* YPt2Cu in P4/mmm: PET-OMat-S (machine-learned potential) atomic volume 17.0 Å^3/atom
* ScMg3AlO6 in #160: rigid-ion Morse (force field) lowest zone-center optical phonon frequency (negative if imaginary) 70.35 cm-1
* Co3NiCu8 in #164: LDA (remark: doubtful: it includes the strain energy of another functional's geometry) ΔE_f 0.11 eV per atom
* SrBi2O6 in P-31m: r2SCAN lowest zone-center optical phonon frequency (negative if imaginary) 83.90 cm-1
* InAl2PAs2 in Immm: HSE06 ΔE_f -0.20 eV per atom
* CsRb2LuI6 in #146: r2SCAN atomic volume 53.4 Å^3/atom
* BaO in F-43m: r2SCAN+D3(BJ)-ATM atomic volume 25.8 Å^3/atom
* Ga2Te3 in I41md, +1.5% biaxial strain in the (001) plane, other dimensions held: PBEsol (remark: doubtful) static k value 10.7